Calculated properties

SnSr2BaN (No. 123) / r2SCAN+rVV10 / colour CIELAB (L*): 59 / colour CIELAB (a*): -1 / colour CIELAB (b*): -7 / colour CIELAB (C*): 7
Al2AgMg3Y3 (No. 189) / DFT (r2SCAN) / colour CIELAB (L*): 84 / colour CIELAB (a*): -6 / colour CIELAB (b*): 9 / colour CIELAB (C*): 10